DFT results

According to GGA-PBE, a 2D sheet of ordered Hf0.75Zr0.25SeTe (in-plane ε_xx = ε_yy = +1.5%) has an ionization potential (IP) of 4.8 eV.
At the GGA-PBE level, a 2D sheet of NiPtO4 (in-plane ε_xx = ε_yy = +4%) shows an ionization potential (IP) of 7.3 eV.
According to rev-vdW-DF2, a sheet of SnGeS2 (-1.5% uniaxial strain in its plane, at right angles to a shortest lattice vector) has an ionization potential (IP) of 5.0 eV.
At the GGA-PBE level, a 2D sheet of MnP2GeS6 shows an ionization potential (IP) of 5.4 eV.
According to GGA-PBE, a sheet of Sb2O3 has an ionization potential (IP) of 5.5 eV.
At the SCAN level, a sheet of SnZrS4 shows an ionization potential (IP) of 6.9 eV.
At the LDA level, a 2D sheet of Bi2Te2Se (in-plane ε_xx = ε_yy = -0.75%) shows an ionization potential (IP) of 5.4 eV.
At the r²SCAN level, a sheet of BiSbS3 (-0.75% uniaxial strain in its plane, at right angles to a shortest lattice vector) (remark: doubtful) shows an ionization potential (IP) of 6.2 eV.
At the GGA-PBE level, a 2D sheet of GaS (gallium monosulfide) (uniaxial strain ε_yy = -1.5%, y in-plane and ⊥ shortest lattice vector) shows an ionization potential (IP) of 6.1 eV.
At the GGA-PBE level, a sheet of WMoS4 (-0.75% biaxial strain in its plane) shows an ionization potential (IP) of 5.8 eV.
According to HSE06@PBE, a 2D sheet of MoSe2 (molybdenum(IV) selenide) has an ionization potential (IP) of 5.4 eV.
At the HSE level, a sheet of PbBi2Te4 shows an ionization potential (IP) of 5.8 eV.
At the HSE level, a 2D sheet of WSTe (remark: doubtful) shows an ionization potential (IP) of 4.7 eV.
According to LDA, a 2D sheet of PbO (plumbous oxide) has an ionization potential (IP) of 4.8 eV.
According to GGA-PBEsol, a 2D sheet of Sb2Se2Te (remark: doubtful) has an ionization potential (IP) of 5.4 eV.
According to r2SCAN+rVV10, a 2D sheet of GeSb2SeTe3 (+2% uniaxial strain along the shortest lattice vector) (remark: doubtful) has an ionization potential (IP) of 6.0 eV.
At the GGA-PBEsol level, a 2D sheet of TiSn2Se6 (+3% uniaxial strain along the shortest lattice vector) shows an ionization potential (IP) of 5.8 eV.
According to GGA-PBE, a sheet of BN (+3% biaxial strain in its plane) has an ionization potential (IP) of 5.9 eV.
According to MS2, a sheet of InSe (-1.5% biaxial strain in its plane) has an ionization potential (IP) of 6.3 eV.
According to LDA, a 2D sheet of SnPtSe4 (uniaxial strain of +2.4% in the sheet plane, transverse to the shortest primitive vector, no Poisson relaxation) has an ionization potential (IP) of 5.6 eV.
At the GGA-PBEsol level, a sheet of PtS2 (on the lattice of PtSe2) shows an ionization potential (IP) of 6.2 eV.
At the LDA level, a 2D sheet of Hf2TiS3Se3 (keeping the Hf2ZrS3Se3 lattice) shows an ionization potential (IP) of 5.8 eV.
At the GGA-PBE level, a sheet of Pt3TeSSe4 (-0.8% uniaxial strain along a shortest lattice vector) (remark: doubtful) shows an ionization potential (IP) of 5.6 eV.
At the r²SCAN level, a 2D sheet of CdBrI (remark: doubtful) shows an ionization potential (IP) of 6.9 eV.